Calculated properties

crystal	symmetry	case	method	remark	result
diamond cubic Si	Fd-3m	C on Si's site next to interstitial O, charge 0, atom: O with 2 Si at 1.61 to 1.63 Å, part of the defect	PBEsol ΔSCF on r2SCAN geometries	such values missed their lab check; one k-point can split like atoms by about 0.3 eV	core-level O 1s binding-energy shift (relative to interstitial O at charge 0) 0.16 eV
amorphous indium zinc oxide (1:3 In:Zn) with one O replaced by N	-	O site originally coordinated by four Zn atoms at 1.96, 1.96, 2.00 and 2.05 Å	DFT (r2SCAN)	a learned potential made the glass; not checked against measurements, and a related check on crystals missed; one site in one model	reaction energy of filling the O vacancy (negative if favourable) (from ½N2, charge 0 when empty and -1 when filled, Fermi level at the conduction band minimum) -0.03 eV; reaction energy of filling the O vacancy (negative if favourable) (from ½N2, charge +2 when empty and -1 when filled, Fermi level at the conduction band minimum) 0.44 eV
SiOCH, modeled as methylated amorphous SiO2 with 2.8 Si-CH3 and 1.4 OH per nm²	-	inhibitor layer of (diethylamino)trimethylsilane (bound by SiMe3(NEt2) + H* → SiC3H9* + C4H11N), 1.45 nm² of surface per supercell	rev-vdW-DF2//r2SCAN+rVV10	r2SCAN+rVV10 missed its lab check on layers' densities and losses; another form might fill its gaps; one patch of a glass that a learned potential made; the slab may have a lower form	reaction energy per added molecule (from 0 to 0.7 per nm²) -1.00 eV; reaction energy per added molecule (from 0.7 to 1.4 per nm²) 0.26 eV
bare (0001) face of ruthenium	-	reaction CoCp(CO)2 → Co(C5H5)(CO)* + CO* (CoCp(CO)2 = dicarbonyl(cyclopentadienyl)cobalt) at a full inhibitor layer of acetylacetone (enol) (bound by Hacac → C5H7O2* + ½ H2; 2.5 per nm²), less one molecule per cell,, 1.57 nm² of surface per supercell	r2SCAN+rVV10	not checked against measurements	reaction energy (from the separated reactants to the adsorbed products) -3.03 eV
monoclinic HfO2	No. 14	N_{O}–Al_{Hf} pair, charge +1, spin 1/2, on the O site with 3 Hf at a mean 2.08 Å, about C1 symmetry, nucleus: O with 1 Al at 1.87 Å and 2 Hf at 2.07 to 2.10 Å, 2.47 Å from the atom with the most spin	r2SCAN on HSE06 geometries	this charge is never the stable one	quadrupole coupling eQVzz/h of ¹⁷O -1.54 MHz; net spin on the atom (in its Voronoi cell) 0.034 electrons
amorphous carbon-doped silicon oxide (SiCOH) with a methyl/Si molar ratio of unity (represented by Si22C22O33H66)	-	reaction Si-CH3 + NH3 → Si-NH2 + CH4 of one molecule with one Si-CH3 bond, one bond chosen for a low TS, 1.84 Å long, coordination 3 O + 1 C at the attacked Si and 3 H + 1 Si at the leaving C, angles to the bond at that C 111°, 111°, 112°	r2SCAN on r2SCAN+rVV10 geometries	not checked against measurements; the glass is a bond-switching model	energy of the molecule beside the bond before it reacts (relative to the free gas and the empty glass) -0.11 eV
an isolated pair of neutral Cr and I atoms	-	lowest electronic state found, positive if the I end is positive	scalar-relativistic r2SCAN	-	dipole moment (2.2 Å apart) -3.69 D
O vacancy in the vicinity of the a-InGaZn4O7/a-Al2O3 interface	-	distance to interface 1 = 1.9 Å, in a-Al2O3, Al coordination number 4	DFT (r2SCAN)	one site in one model; shallow levels aren't counted; a lower structure may be missing	stable charge across the gap of amorphous InGaZn4O7 2 e
low-density a-InGaZnO4 (ρ = 5.24 g/cm³)	-	Zn atom (bonded to 4 O; 3.24 Å from the defect) at an O vacancy holding one H (charge +1; as H on metal; the missing O was bonded to 1 In, 1 Ga and 1 Zn; nearest metals Ga at 1.5 Å, Zn at 2.4 Å, In at 3.3 Å, Zn at 3.4 Å and Zn at 3.4 Å)	DFT (r2SCAN)	such values missed their lab check; a learned potential made the glass	quadrupole coupling C_Q of ⁶⁷Zn 28.1 MHz; field-gradient asymmetry η 0.40
H at the Mo/TaN coincidence phase boundary, (110) plane of Mo against the N-terminated (0001) plane of WC-type TaN	-	interfacial solute density of one atom per 1.05 nm², 15:14 surface cells in coincidence at 0.4°, TaN side strained by 1.4% and -0.7%	RPBE	the same calculation in r2SCAN missed its lab check; an idealized interface, with no sites tried inside the TaN; the fracture surfaces are metastable	Rice-Wang change in the work of separation per solute atom (negative if embrittling) (solute on the Mo fracture surface) -0.64 eV
amorphous Ga-Zn-O with Ga:Zn = 1:5	-	O atom (neighbours Ga at 1.84 Å (which has 3 O), Zn at 1.92 Å (4 O), Zn at 1.96 Å (4 O); 2.9 Å from the defect) at an O vacancy (charge +1; the missing O was bonded to 1 Ga and 2 Zn; nearest metals Ga at 1.8 Å, Zn at 1.9 Å, Zn at 2.6 Å, Zn at 2.8 Å and Zn at 2.9 Å)	HSE06 on r2SCAN geometries	not checked against measurements; a learned potential made the glass; this form is never the stable one in HSE06	isotropic ¹⁷O hyperfine coupling -45.3 MHz; principal ¹⁷O hyperfine value (smallest in size) -32.7 MHz; principal ¹⁷O hyperfine value (middle in size) -33.3 MHz; principal ¹⁷O hyperfine value (largest in size) -69.8 MHz
gas-phase dissociative ionization e⁻ + SiBr(OMe)2 → Si(OMe)2⁺ + Br + 2 e⁻	-	-	r2SCAN-D4//ωB97X-D3(BJ)	not checked against measurements	thermochemical threshold energy at 0 K 10.66 eV
a (001) superlattice of perovskite SrTiO3 and LaAlO3	-	1 and 1 cation planes in turn, stress-free, space group P4bm, pseudocubic axes a ≤ b	PBEsol on r2SCAN+rVV10 geometries	not checked against measurements	mean Born effective charge of O along a -2.78 e; mean Born effective charge of O along b -2.78 e; mean Born effective charge of O along c -2.69 e
elementary step CH3N* + * → CH3* + N* on Cu(111)	-	-	harmonic transition-state theory on r2SCAN+rVV10//rev-vdW-DF2	the same calculation in rev-vdW-DF2 missed its lab check on barriers	log10 of the forward rate constant in s⁻¹ (200 °C) -8.9; log10 of the forward rate constant in s⁻¹ (300 °C) -5.0; log10 of the forward rate constant in s⁻¹ (400 °C) -2.3; log10 of the backward rate constant in s⁻¹ (300 °C, per site at unit coverages) 4.6
perovskite-structured SrSnO3	-	(001) epilayer, biaxial strain -2%, SG P21/m, pseudocubic a ≤ b, single domain, T = 0 K, const. strain	DFT (LDA)	not checked against measurements	lowest principal static permittivity 13.4; middle principal static permittivity 14.9; highest principal static permittivity 17.5
reaction intermediate of TiBr4 + AlH(CH3)2 → TiHBr3 + Al(CH3)2Br (ligand exchange, gas phase)	-	in the singlet state, with the new bonds and those yet to be cleaved	ωB97M-V//ωB97X-D3(BJ)	not checked against measurements	enthalpy at 298 K relative to the separated reactants -81.6 kJ/mol
wurtzite AlN with 50% Sc on the cation sublattice	-	unstressed single-domain crystal, disorder represented by a single Al24Sc24N48 quasirandom cell	r2SCAN+rVV10	-	elastic constant C11 287 GPa; elastic constant C12 167 GPa; elastic constant C13 141 GPa; elastic constant C33 124 GPa; elastic constant C44 118 GPa
amorphous 2:3:1 indium-gallium-zinc oxide	-	O atom (bonded to 1 In, 1 Ga and 1 Zn at 1.80 to 2.15 Å), undefected host, quenched structure no. 1	DFT (r2SCAN)	such values missed their lab check; a learned potential made the glass	quadrupole coupling C_Q of ¹⁷O 3.81 MHz; field-gradient asymmetry η 0.19
one Sb atom on free-standing graphene with a divacancy whose 4 rim atoms each carry one H	-	where it lands, in a periodic sheet of 74 atoms	r2SCAN+rVV10	-	work function (on the atom's side) 4.12 eV
single Pb atom on S-deficient freestanding monolayer 1H-MoS2, two neighbouring S atoms removed from the top surface	-	activated state for permeation through the membrane	r2SCAN+rVV10	-	deformation energy of the sheet 7.05 eV
electron-impact cracking of BH(AsH3) gas to BH⁺ + AsH3 + 2e⁻	-	-	B2GP-PLYP-D3(BJ)//ωB97X-D3(BJ)	not checked against measurements; a ground state's spin is unsure; a species has a lower, rearranged form; the neutral has a lower form	thermochemical threshold energy at 0 K 9.91 eV
gas-phase DEA reaction SnCl3Br + e⁻ → SnCl2Br + Cl⁻	-	-	PBE0-D3(BJ)//ωB97X-D3(BJ)	not checked against measurements	thermochemical threshold energy at 0 K -0.07 eV
amorphous Ga-Zn oxide (Ga:Zn = 1:2)	-	Zn atom (bonded to 4 O; 3.82 Å from the defect) at interstitial H (charge +1; as a hydroxyl; nearest metals Ga at 2.4 Å, Zn at 2.4 Å, Zn at 2.4 Å, Zn at 2.7 Å and Zn at 2.9 Å)	HSE06 on r2SCAN geometries	such values missed their lab check; a learned potential made the glass; includes a lasting rearrangement of the glass	quadrupole coupling C_Q of ⁶⁷Zn 30.2 MHz
O vacancy in the vicinity of the a-InGaZnO4/a-SiO2 interface	-	0.3 Å from interface 1 in a-SiO2, coordinated by 1 In, 1 Si and 1 Zn	HISS	one site in one model; a nearby site is lower; a lower state of another sort isn't counted; not converged with the cell's size; the same calculation in HSE06 missed its lab check	effective correlation energy U (charge +1) -0.61 eV